DFT results

Formula & Space group & System & Method & Remark & Result \\
\hline
ZrS$_2$ (zirconium(IV) sulfide) & R$\bar{3}$m & under biaxial strain of +3% in the (0001) plane, other dimensions fixed & GW (G₀W₀@r2SCAN) & - & calculated smallest direct gap 2.572 eV \\
Li3Tl2Br5 & C2/m & +0.5% biaxial strain in the (001) plane & r2SCAN meta-GGA & - & volume 28.0 Å³/atom \\
GaAl$_2$P$_3$ & P3m1 & biaxially strained by -1.2% in the (0001) plane & HSE06 hybrid DFT & - & calculated band gap 2.15 eV \\
Ba$_2$AlTaO$_6$ (barium aluminum tantalate) & Fm$\bar{3}$m & - & QSGW & - & calculated band gap 6.39 eV \\
hexagonal close-packed aluminum & - & - & rSCAN & - & resistivity times mean free path, ρλ (in the basal plane) 5.104 10⁻¹⁶ Ω m²; resistivity times mean free path, ρλ (along c) 4.543 10⁻¹⁶ Ω m²; energy relative to the fcc structure 45.51 meV/atom \\
MgFe$_2$SiP & I4mm & - & DFT (PBEsol) & - & volume 13.1 Å³/atom \\
LiBaBO$_3$ & C2/m & - & DFT (PBEsol) & - & bulk modulus 74 GPa \\
Ru$_2$CuPtO$_8$ & Immm & biaxially strained by -0.5% in the (100) plane & DFT (PBEsol) & without LO-TO splitting & top optical phonon 740 cm-1 \\